compound & space group & system & measured & functional & remark & calculated electronic band gap [eV] \\
\hline
Ga$_{3}$PAs$_{2}$ & C2, No. 5 & (100) face, 5.9 Å thick & - & GW (G₀W₀@r2SCAN) & - & 1.3 \\
VSiSb & P4/nmm, No. 129 & (100) face, 3.5 Å thick & - & PBEsol+DMFT & - & 0.0 \\
Mo$_{3}$MnAl$_{2}$C$_{2}$ & P3m1, No. 156 & (11$\bar{2}$0) face, 4.4 Å thick & - & HISS & - & 0.0 \\
CuAsO$_{4}$ & I4$_{1}$md, No. 109 & - & - & optB88-vdW & - & 0.0 \\
MoPAs & Cmc2$_{1}$, No. 36 & (010) face, 22.9 Å thick & - & r2SCAN meta-GGA & - & 0.0 \\
Ba$_{4}$PdAu & C2/c, No. 15 & (001) face, 6.4 Å thick & - & HSE06 hybrid DFT & - & 0.0 \\
tetragonal Cs$_{2}$AgF$_{4}$ & - & (100) face, 11.1 Å thick & bulk Cs2AgF4 (phase not stated): optical gap = 2.2 eV (optical absorption) & r2SCAN meta-GGA & - & 0.0 \\
Pu$_{2}$Ni$_{2}$Sn & P4/mbm, No. 127 & (100) face, 3.5 Å thick & - & PBEsol+SOC & not the ground state & 0.0 \\
RaPtBr$_{5}$Cl & Cm, No. 8 & - & - & DFT (PBEsol) & - & 0.8 \\
HfMoGe & Pnma, No. 62 & (001) face, 12.4 Å thick & - & HSE06 hybrid DFT & - & 0.0 \\
Ti$_{2}$MoAl & P4/mmm, No. 123 & (110) face, 6.8 Å thick & - & r2SCAN+SOC & - & 0.0 \\
HgZn$_{2}$S$_{3}$ & Cmc2$_{1}$, No. 36 & - & - & DFT (PBEsol) & - & 0.8 \\